vdW-DF2 gives atomic F adsorbed on TiN(111), with a full layer of O in the places of the next N, and H on one O in three (coverage 1.08 per nm²) (remark: an idealized termination; a bond of the surface opens) a d_min(F_ads-Ti_surf) of 1.82 Å.
RPBE predicts that atomic F adsorbed on bare C54-TiSi2(001) (coverage 0.64 per nm²) (remark: the thin slab distorts; the surface is metastable, as it has a lower form) has a d_min(F_ads-Ti_surf) of 1.82 Å.
r2SCAN+rVV10 predicts that HF on the bare (001) surface of anatase TiO2 (coverage 0.78 per nm², reacted: split into F (on Ti) and H (on O), 1 F-H bond opened) (remark: the real surface's reconstruction is left out) has a d_min(F_ads-Ti_surf) of 1.81 Å, a d_min(H_ads-O_surf) of 0.98 Å and an O-H(surf)···F hydrogen bond length (shortest, H···F) of 1.66 Å.